DFT results

Formula  Space group  Case  Method  Remark  Isotropic hyperfine coupling constant a_iso for ⁶³Cu [MHz]
monoclinic HfO₂  P2₁/c, monoclinic  Lu(Hf)–Cuᵢ center, charge +1, spin 1/2, about C1 symmetry, nucleus: Cu with 4 O at 1.90 to 1.92 Å and 2 Hf at 2.55 Å, part of the defect and with the most spin  PBEsol on HSE06 geometries  transition-metal guests' couplings missed their lab check; much of the isotropic part may be the PAW potential's error; the orbital term is left out, and may be large  -239